Calculated properties

At the LC-ωPBE-D3(BJ)/SMD//B3LYP-D4 level, the cleavage of the Ge-H bond of GeH(SiH3)2-H (a cluster model of SiGe) by HF with H3O⁺ in aqueous solution (extra explicit H2O: 3, etchant: 1 mol/L, preassociated, pathway: direct, no adduct) (remark: this method missed its lab check; the change with temperature is unreliable; ωB97M-V's barriers for Ge and SiGe are far above those from measured etch rates) shows a log₁₀(k_TST/s⁻¹) per bond (80 °C, [preassociated etchant] = 1 M) of -9.5. At the vdW-DF2 level, GaEt3 adsorbed on W(110), with half a layer of O in threefold hollows (2×1) (associative (non-dissociative) adsorption at 0.88 nm⁻²) (remark: not checked against measurements) shows an energy of adsorption, negative when adsorption is favorable of -0.84 eV. At the PBEsol on r2SCAN geometries level, migration of the Ir interstitial in Ta2AlC (tantalum aluminum carbide) in P6_3/mmc (remark: not checked against measurements) shows an in-plane migration barrier, (001) plane of 0.50 eV, an Em (3D), upper bound of 10.01 eV and a dissolution energy of Ir at the rate-limiting saddle point (reference: bulk iridium) of 1.11 eV. At the HSE06 hybrid DFT level, the Hf–F complex (HfLa–FO) in hexagonal La2O3 in P-3m1 (charge -1, spin 1/2, on the O site with 6 La at a mean 2.73 Å, about C1 symmetry, nucleus: La with 6 O at 2.35 to 2.91 Å and 1 F at 2.76 Å, with the most spin) (remark: the cell is far too small for this state; the isotropic part lacks core polarization) shows an isotropic hyperfine constant a_iso of ¹³⁹La of 38.4 MHz and an axial component T of the ¹³⁹La A-tensor (A∥ = a_iso + 2T) of 8.71 MHz. At the HSE06 on r2SCAN geometries level, an O atom (bonded to 2 In and 2 Zn at 1.89 to 2.21 Å) in amorphous In-Zn mixed oxide with a molar In-to-Zn ratio of 2:1 (quenched, defect-free, sample ID 6) (remark: such values missed their lab check; a learned potential made the glass) shows a ¹⁷O quadrupolar coupling constant C_Q of 2.74 MHz. According to r2SCAN meta-GGA, polar orthorhombic (Pca21) ZrO2 with Ba on 6.25% of the cation sites and Nb on 12.5% of the cation sites (stress-free, one quasi-random Zr26Nb4Ba2O64 cell, single domain, axis 1 the long one and 3 along the polarization as counted from fluorite) (remark: not checked against measurements) has an elastic tensor component C44 of 78 GPa, an elastic tensor component C55 of 64 GPa and an elastic tensor component C66 of 94 GPa. According to r2SCAN+rVV10, polar orthorhombic (Pca21) ZrO2 with Al on 3.12% of the cation sites and H on 1.56% of the anion sites (stress-free, one quasi-random Zr31AlO63H cell) (remark: not checked against measurements) has a BH of 205 GPa and an arithmetic mean of the Voigt and Reuss shear moduli of 106 GPa. At the HISS level, a three-N-backbonded Ga dangling bond plus OH near the interface between Si3N4 and the polar faces of GaN (depth 0.6 Å in the GaN, Ga-polar (0001) face against Si3N4, interface 1) (remark: one site in one model; the defect moves or rebonds away from this site; the site was built around H, so may be tight; a lower structure may be missing; the passivant also bonds to other atoms; its depth differs with its charge; not checked against measurements) shows an Eb (positive = bound) vs. free OH radical, EF = E_CBM of GaN of 4.14 eV. At the HSE06 (partly with r2SCAN force constants) + T-matrix and Boltzmann transport level, Al at an interstitial site (Al_i) in β-Ga2O3 in C2/m (q = +3, defect density 1×10²⁰ cm⁻³, without phonon-carrier scattering, orientational average) (remark: the same calculation in r2SCAN missed its lab check on dopants that give free carriers; the defect's scattering is probably a little low) shows a lattice thermal conductivity κL at room temperature with the defect modeled as a massless force-constant perturbation of 11.2 W m-1 K-1. At the r2SCAN meta-GGA level, V_O near the Al2O3/Si(001) interface (1.4 Å into the amorphous Al2O3 from interface 1, the upper (001) face of Si against Al2O3, total charge 0, reaction: the O vacancy + H2 → 2 H on its cations) (remark: one path at one site in one model; may include a change elsewhere in the stack; only H's modes are counted; not checked against measurements) shows a zero-point energy correction to the forward activation energy, with hydrogen of 0.014 eV, a zero-point energy contribution to the forward reaction barrier for deuterium of 0.010 eV, a ZPVE correction to the reverse reaction barrier with H of -0.068 eV, a ZPE(transition state) − ZPE(final state) for deuterium of -0.048 eV, a ΔZPE of reaction for H of 0.083 eV and a ZPE correction to the reaction energy (D) of 0.058 eV. At the RPBE-D3//r2SCAN+rVV10 level, acetic acid adsorbed on hydroxylated monoclinic ZrO2(001), with 7.5 bridging OH per nm² (coverage 0.93 per nm², reacted: split into C2H3O2 (on Zr) and H (on O), 1 O-H bond opened) (remark: not checked against measurements; other products may be lower) shows a reactive adsorption energy from the gas (negative if exothermic) of -1.12 eV. At the RPBE ΔSCF on r2SCAN+rVV10 geometries level, a Hf atom (bonded to 4 N, and to 2 Si of the surface) of intact adsorbed Hf(NEtMe)4 on bare C54-TiSi2(001) (coverage 0.64 per nm²) (remark: not checked against measurements; the thin slab distorts; the surface is metastable, as it has a lower form; less sure for a transition metal in a compound) shows a core-level Hf 4f7/2 binding-energy shift (relative to Hf bonded to 4 N in gaseous Hf(NEtMe)4, after adding the adsorbate-free surface's work function) of -0.75 eV. According to optB88-vdW//rev-vdW-DF2, the CH3Cl/Rh(100) adsorption system (remark: the same calculation in rev-vdW-DF2 missed its lab check) has an Ead (negative = bound) of -0.69 eV and a formation energy relative to CH4(g), HCl(g) and H2(g) of 0.14 eV. According to RPBE on rescaled rev-vdW-DF2 geometries, a single hydrogen atom in place of Si in the top plane of the Mo/Si-terminated tetragonal MoSi2 (110) surface (H off-centre in the vacancy, vacancy formation energy included) (remark: the same calculation in rev-vdW-DF2 missed its lab check on pure metals) has a H-for-Si substitution energy vs. ½ H2(g) and bulk Si of 0.98 eV and an energy of segregation from the corresponding site 4.5 Å deep to this site (negative if favorable) of -1.31 eV. At the r2SCAN meta-GGA level, an In atom (bonded to 6 O; 3.98 Å from the defect) at an O vacancy (charge +2; the missing O was bonded to 1 In and 2 Ga; nearest metals In at 2.2 Å, Ga at 2.4 Å, Ga at 2.8 Å, Ga at 2.9 Å and Zn at 3.0 Å) in amorphous In-Ga-Zn-O (In:Ga:Zn = 1:3:2) (remark: not checked against measurements; a learned potential made the glass; without the cell's charged background, about 0.2 eV higher per unit of positive charge; with the core hole its sign may differ) shows an initial-state In 1s core-level shift (CLS) from the mean In binding energy in the defect-free film of 0.41 eV and an In 1s binding energy shift in the initial-state approximation, relative to the same atom without the defect of 0.17 eV. At the rev-vdW-DF2 level, S/Al3Ta(110) (Al-terminated surface) (1.4 × 10¹⁴ S atoms/cm², lowest-energy position) (remark: this method missed its lab check on pure metals) shows a binding energy of S on the surface with respect to gaseous H2S − H2 (negative when exothermic) of -1.94 eV. According to r2SCAN meta-GGA, Ru in Fm-3m (uniaxial tension along [111] superimposed on a constant hydrostatic pressure of 8 GPa, other stress components relaxed, stress and strain relative to the hydrostatic state) (remark: past the first instability in r2SCAN) has a [1-10] lateral strain at a longitudinal tensile strain of 20% of -2.8 %, a [1-10] lateral strain at a longitudinal tensile strain of 22.5% of -3.1 % and a [1-10] lateral strain at a longitudinal tensile strain of 25% of -3.4 %. According to HSE06 hybrid DFT, a regular Si-O bond near the interface of SiO2 on the polar faces of Al0.25Ga0.75N (1.6 Å into the amorphous SiO2 from interface 1, the metal face, (0001), of Al0.25Ga0.75N against SiO2, total charge 0, reaction: Si-O + H2O → Si-OH + H-O) (remark: one path at one site in one model; may include a change elsewhere in the stack; not checked against measurements) has a reverse barrier of 3.06 eV. According to r2SCAN meta-GGA, CuBe intermetallic in Pm-3m (pure shear stress on the (112) plane in the [-1-11] direction) has a volumetric strain at a shear strain of 17.5% of 0.7 % and a volumetric strain at a shear strain of 21% of 1.0 %. At the rev-vdW-DF2 level, BH3 adsorbed on a (110) molybdenum surface already carrying 2.3 acetylacetonate groups per square nanometer (1.75 nm² cell, acac: acetylacetonate) (remark: this method missed its lab check on clean surfaces; the layer has a lower arrangement that the search missed) shows an Ead (negative = bound) of -2.94 eV. According to r2SCAN on r2SCAN+rVV10 geometries, a surface Co atom (bonded to 9 Co, and to C of the adsorbate; 0.1 Å above the adsorbate-free surface's top heavy atom; one of 3 alike) beside the adsorbed product of the step InMe3 → InMe2* + Me* on clean Co(0001) (surface coverage 1.19 nm⁻²) (remark: the product may have lower forms) has a Bader charge on Co in the ground state of 0.11 e, a Bader charge of Co with the core hole (hole charge included) of -0.01 e, a ground-state local spin moment of Co of 1.81 Bohr magnetons and a Co local magnetic moment (spin part, with core hole) of 0.49 Bohr magnetons. According to PBEsol on HSE06 geometries, an In dangling bond (backed by two As and one O) with Si in place of the In (charge +1; spin moment 1 μB; 0.1 Å into the InAs from the interface; nearest its centre are Si at 0.0 Å, O at 1.7 Å and O at 1.7 Å) in a stack of HfO2 on the In-terminated InAs(001) surface (remark: atoms' shifts narrowly missed their lab check; one small model of the interface) has a defect-induced initial-state O 1s core-level shift for one atom 3.5 Å from the defect center of 0.23 eV, a defect-induced initial-state Hf 4f core-level shift for one atom 3.5 Å from the defect center of 0.51 eV, a defect-induced initial-state In 3d core-level shift for one atom 3.9 Å from the defect center of 0.11 eV, a defect-induced initial-state O 1s core-level shift for one atom 3.9 Å from the defect center of 0.27 eV, a defect-induced initial-state In 3d core-level shift for one atom 4.0 Å from the defect center of 0.09 eV and a defect-induced initial-state Hf 4f core-level shift for one atom 4.0 Å from the defect center of 0.18 eV. According to ωB97X-D3(BJ), the product complex of the gas-phase ligand exchange Nb((CH3)3CN)(N(CH3)2)3 + Si2H6 → NbH((CH3)3CN)(N(CH3)2)2 + CH3N(CH3)SiH2SiH3 (spin multiplicity 1) has a Si-N internuclear distance for the bond formed in going from reactants to products of 1.80 Å and a Si–N Mayer BO (bond made in the reaction) of 0.85. At the HSE06 hybrid DFT level, N on O's site with added H near the interface of amorphous Al2O3 on ZnO(11-20) (located in ZnO, interface 1 at a distance of 2.3 Å) (remark: one site in one model; the passivant doesn't stay bonded at the defect; this method missed its lab check) shows a (+3/+2) charge transition level above the VBM of ZnO of 0.69 eV, a (+2/+1) charge transition level above the VBM of ZnO of 1.02 eV and a (+1/0) charge transition level above the VBM of ZnO of 1.10 eV.